Simulation summary

formula & space group & case & method & remark & formation energy [eV/atom] & experiment \\
\hline
magnesium mercury zinc telluride (Mg$_2$HgZnTe$_4$) & No. 160 & - & r²SCAN & doubtful: it includes the strain energy of another functional's geometry & -0.7 & - \\
RbWN$_2$F & No. 123 & - & PBE & - & -0.7 & - \\
gallium aluminum nitride (Ga$_3$AlN$_4$) & No. 6 & ordered Pm structure with 38% unlike-atom pairs & SevenNet-0 (machine-learned potential) & - & -0.8 & - \\
PbMoS2Se2 & Cm & - & r²SCAN & doubtful: it includes the strain energy of another functional's geometry & -0.3 & - \\
indium copper oxide (InCu$_7$O$_4$) & No. 166 & - & PBE & - & -0.4 & - \\
cobalt tin tungsten oxide (Co$_2$SnWO$_7$) & No. 8 & - & PBE & doubtful: it includes the strain energy of another functional's geometry & -1.4 & - \\
Cd3SnS4 & Cmmm & - & PBEsol+D3(BJ) & doubtful: it includes the strain energy of another functional's geometry & -0.6 & - \\
calcium yttrium cobalt oxide (Ca$_6$Y$_2$Co$_4$O$_{15}$) & No. 5 & - & PBE+U & - & -2.7 & - \\
InGa3S4 & P3m1 & - & LDA & doubtful: it includes the strain energy of another functional's geometry & -0.7 & - \\
In2GaAlO6 & Cm & - & LDA & - & -2.3 & - \\
Ge$_2$Sb$_2$Te$_5$ & No. 1 & ordered P1 structure with 44% unlike-atom pairs & r²SCAN & doubtful: it includes the strain energy of another functional's geometry & -0.1 & Ge2Sb2Te5 (layered tetradymite-like, P-3m1): formation enthalpy = -96.16 kJ/mol, or -0.1107 eV/atom (298 K, silver-saturated, extrapolated from 455-505 K, EMF of galvanic cells) \\
SrGeF2I2 & R-3m & - & LDA & - & -1.9 & - \\